InGaZnO<sub>4</sub> with an amorphous structure, Zn atom (bonded to 5 O at 1.96 to 2.44 Å), defect-free, melt-quenched sample 3
functional: HSE06 on r2SCAN geometries
remark: such values missed their lab check; a learned potential made the glass; the sign means little, as η is near 1
quadrupole coupling C_Q of ⁶⁷Zn: -26.7 MHz

the reaction cyclo[CCCHCHCH]* → CHCHCHCC* on Si-terminated CoSi2(111)
functional: rev-vdW-DF2
remark: this method missed its lab check
activation barrier from the adsorbed reactant: 1.59 eV

TiSi<sub>2</sub> [Fddd], C54, lattice parameters b < a < c, under purely uniaxial tensile stress in the [011] direction
functional: RPBE
remark: the same calculation in r2SCAN missed its lab check; in r2SCAN an instability sets in before the peak
ideal tensile strength (first peak of the true stress): 24.9 GPa

OH adsorbed on Rh(111) precovered with 6.0 CO per nm², 1.01 nm² cell
functional: optB88-vdW//rev-vdW-DF2
remark: the same calculation in rev-vdW-DF2 missed its lab check on clean surfaces
formation energy (against H2O(g) and H2(g)): -0.10 eV
change in adsorption energy from the clean surface (positive if weaker): -0.05 eV

aqueous oxidation of the Si-H bond of Si(OH)-H on an edge of a ten-atom cage cut from silicon and capped with H, as on a (100) face (a cluster model of silicon) by H2O2, stepwise oxidative pathway, 1 M etchant, 3 added explicit waters
functional: ωB97M-V/SMD//B3LYP-D4
remark: this method missed its lab check
Gibbs energy barrier at 25 °C (largest rise from the reactants or any minimum reached first): 121.1 kJ/mol
log10 of the Eyring rate per bond in s⁻¹ (25 °C, 1 mol/L of etchant): -8.4
log10 of the second-order Eyring rate constant per bond in L mol⁻¹ s⁻¹ (25 °C, dilute limit): -8.4

Co [Fm-3m], free-standing 1 nm thick (111) film, 5 atomic layers, 300 K, current along [1-21]
functional: r2SCAN on rescaled PBEsol geometries
remark: not checked against measurements; a lower magnetic state may have been missed
ballistic conductance per width: 14.6 G₀/nm
ballistic conductance per cross-sectional area: 1.12 ×10¹⁵ S/m²
ratio to the bulk's ballistic conductance per area: 0.879
ratio to the bulk's conductivity (at the same constant relaxation time): 0.872
share of the ballistic conductance in the majority spin channel: 49 %

reaction Ru(acac)2(CO)2* → Ru(acac)2(CO)* + CO* on Ru(0001), acac: acetylacetonate
functional: r2SCAN+rVV10//rev-vdW-DF2
remark: this method puts whole depositions too far uphill
reaction energy (each species adsorbed separately): -1.51 eV

Σ5 (310)[001] symmetric tilt coincidence-site-lattice boundary in CsCl-type NiAl with Al occupying the Ni site, one antisite atom per 0.78 nm², at an Ni site 2.0 Å from the boundary plane
functional: r2SCAN
remark: not checked against measurements
segregation energy from a substitutional site in bulk NiAl (negative if bound): -0.27 eV

reaction Ta((CH3)3CN)(N(CH3)2)(NH2)* + H* → Ta((CH3)3CN)(NH2)* + HN(CH3)2* on N-terminated ε-TaN(10-11)
functional: RPBE//rev-vdW-DF2
remark: the saddle is only one stage's, and another may be higher; a much lower path may exist; DFT didn't follow the whole path
activation barrier from the separately adsorbed reactants: 2.14 eV

Si-terminated hexagonal MoSi<sub>2</sub>(10-11) with adsorbed CHCHCH
functional: rev-vdW-DF2
remark: this method missed its lab check
formation energy (against CH4(g) and H2(g)): 2.33 eV

VSi<sub>2</sub>(10-11) slab [P6<sub>2</sub>22], outer planes as cut: V/VSi/Si/Si2 at depths of 0.0/0.6/1.1/1.7 Å
functional: optB88-vdW//rev-vdW-DF2
remark: not checked against measurements
surface energy (at mid-range chemical potentials): 2.77 J/m2

hydroxylated (-111) surface of monoclinic ZrO<sub>2</sub>, with 4.5 bridging OH groups per nm², bis(ethylcyclopentadienyl)ruthenium adsorbed on a full inhibitor layer of butylphosphonic acid (bound by BuPO3H2 + OH* → PC4H10O3* + H2O; 4.5 per nm²), less one molecule per cell,, 1.33 nm² of surface per supercell
functional: transition-state theory on optB88-vdW//r2SCAN+rVV10
remark: not checked against measurements; the reference layer relaxed to a lower form; with estimated vibrations
Arrhenius activation energy of molecular desorption (250 °C): 1.18 eV
log10 of the rate constant of molecular desorption in s⁻¹ (150 °C): 4.2
log10 of the rate constant of molecular desorption in s⁻¹ (250 °C): 6.9
log10 of the rate constant of molecular desorption in s⁻¹ (350 °C): 8.7

aqueous conversion of [NbO(C4H4O6)(OH)2]⁻ (distorted octahedral, singlet, ligand bound by 1 alcohol OH and 2 carboxyl O, protonated at alcohol O and coordinated alcohol O) to [NbO(C4H4O6)(OH)2]⁻ (octahedral, singlet, ligand bound by 1 alcohol O and 2 carboxyl O, protonated at alcohol O and carboxyl O), ligand, in any protonation state: L-tartrate
functional: r2SCAN-D4/SMD//B3LYP-D4 with no outer waters
remark: not checked against measurements
standard Gibbs energy change at 25 °C: -4.1 kJ/mol

AlB2-type Ga<sub>2</sub>Ca, r2SCAN-relaxed structure
functional: PBEsol + Boltzmann transport with a constant mean free path
remark: not checked against measurements; the lattice has imaginary phonons at 295 K in one or more functionals
transverse orbital magnetoresistance Δρ/ρ (averaged over three axes, with field times mean free path at 100 T nm): 0.45 %
transverse orbital magnetoresistance Δρ/ρ (averaged over three axes, with field times mean free path at 1000 T nm): 19 %
longitudinal orbital magnetoresistance Δρ/ρ (averaged over three axes, with field times mean free path at 100 T nm): 0.098 %
longitudinal orbital magnetoresistance Δρ/ρ (averaged over three axes, with field times mean free path at 1000 T nm): 5.1 %

electron-attachment-induced PH<sub>3</sub> loss from gas-phase SnF<sub>4</sub>(PH<sub>3</sub>) giving SnF<sub>4</sub>⁻
functional: PBE0-D3(BJ)//ωB97X-D3(BJ)
remark: not checked against measurements
thermochemical threshold energy at 0 K: -1.88 eV

wurtzite CoO(0001) with 5.7 bridging OH per nm² (a model of cobalt's native oxide), reaction O-H* + Hf(NMe2)4 → O-Hf(NMe2)3* + HNMe2 (Hf(NMe2)4 = tetrakis(dimethylamido)hafnium) at a full inhibitor layer of acetylacetone (enol) (bound by Hacac + OH* → C5H7O2* + H2O; 2.8 per nm²), 1.40 nm² cell
functional: rev-vdW-DF2//r2SCAN+rVV10
remark: not checked against measurements; from a constrained structure, not a true saddle; the true top may be higher; this method nearly closes the oxide's gap
transition-state energy (relative to the separated reactants): 0.95 eV
activation barrier (from the adsorbed state): 1.58 eV